{"formula": "Cu₃PtY₂La₂", "sg": "Pmm2", "case": "Pmm2 atomic arrangement with 25% mixed pairs", "xc": "MACE-MPA-0 (machine-learned potential)", "relative energy taking the Pmm2 atomic ordering with 75% unlike-species pairs as zero [meV atom⁻¹]": -4.708}